First-principles data

According to r2SCAN, Sn_i in amorphous Ni55W45 (relaxed from the largest voids, mean over sites) (remark: not checked against measurements; a learned potential made the glass) has a solution energy relative to bulk Sn of 0.45 eV. At the r2SCAN on HSE06 geometries level, Ti(Y) in cubic Y2O3 (charge +2, spin 1/2, on the Y site with 6 O at a mean 2.28 Å, about C1 symmetry, nucleus: Ti with 5 O at 1.85 to 2.13 Å, part of the defect, 2.93 Å from the atom with the most spin) (remark: not checked against measurements) shows a ⁴⁷Ti QCC of 18.3 MHz.